{"compound": "Sn-doped SiGe (F-43m, 8.7×10²⁰ cm⁻³, 3.7% of Si sites substituted)", "system": "atomically ordered alloy, neutral dopants on a regular lattice, r2SCAN cell of the dopant-free crystal, SOC off", "method": "HSE06 on r²SCAN geometries", "remark": "not checked against measurements", "position of the L conduction-band minimum relative to E_c before doping [eV]": 0.430, "change from undoped to doped in the band-edge-referenced energy of the L conduction valley [eV]": 0.014}
{"compound": "Te-doped GaAs (F-43m, 3.4×10²⁰ cm⁻³, 1.56% of As sites substituted)", "system": "periodic dopants in the neutral charge state, lattice vectors of the r2SCAN-relaxed undoped host, spin-orbit effects omitted", "method": "DFT-r2SCAN", "remark": "not checked against measurements", "position of the L conduction-band minimum relative to E_c before doping [eV]": 0.410, "change from undoped to doped in the band-edge-referenced energy of the L conduction valley [eV]": -0.012}
{"compound": "C-doped SiGe (F-43m, 8.7×10²⁰ cm⁻³, 3.7% of Ge sites substituted)", "system": "atomically ordered alloy, neutral dopants on a regular lattice, r2SCAN cell of the dopant-free crystal, SOC off", "method": "DFT-r2SCAN", "remark": "not checked against measurements", "position of the L conduction-band minimum relative to E_c before doping [eV]": 0.421}
{"compound": "SiGe (F-43m) with C on 0.926% of the Si sites (2.2×10²⁰ cm⁻³)", "system": "ordered alloy, periodic array of neutral dopants, at the undoped r2SCAN lattice, no spin-orbit coupling", "method": "TASK on r²SCAN geometries", "remark": "not checked against measurements", "position of the L conduction-band minimum relative to E_c before doping [eV]": 0.541}
{"compound": "SiGe (F-43m) with Sn on 1.56% of the Si sites (3.7×10²⁰ cm⁻³)", "system": "ordered alloy, periodic array of neutral dopants, at the undoped r2SCAN lattice, no spin-orbit coupling", "method": "TASK on r²SCAN geometries", "remark": "not checked against measurements", "position of the L conduction-band minimum relative to E_c before doping [eV]": 0.541, "change from undoped to doped in the band-edge-referenced energy of the L conduction valley [eV]": 0.015}
{"compound": "Bi-doped SiGe (F-43m, 8.7×10²⁰ cm⁻³, 3.7% of Ge sites substituted)", "system": "atomically ordered alloy, neutral dopants on a regular lattice, r2SCAN cell of the dopant-free crystal, SOC off", "method": "TASK on r²SCAN geometries", "remark": "not checked against measurements", "position of the L conduction-band minimum relative to E_c before doping [eV]": 0.541, "change from undoped to doped in the band-edge-referenced energy of the L conduction valley [eV]": 0.034}
{"compound": "P-doped SiGe (F-43m, 8.7×10²⁰ cm⁻³, 3.7% of Ge sites substituted)", "system": "atomically ordered alloy, neutral dopants on a regular lattice, r2SCAN cell of the dopant-free crystal, SOC off", "method": "TASK on r²SCAN geometries", "remark": "not checked against measurements", "position of the L conduction-band minimum relative to E_c before doping [eV]": 0.541, "change from undoped to doped in the band-edge-referenced energy of the L conduction valley [eV]": -0.029}